Simulation summary

Crystal; Space group; Theory; Remark; E_mix (ref. Ti2Sn2S5Se3 and Hf2Sn2S5Se3, both Pm) [meV atom⁻¹]
monoclinic Hf1 S5 Se3 Sn2 Ti1; Pm, monoclinic; DFT-LDA; doubtful: it includes the strain energy of another functional's geometry; -1.441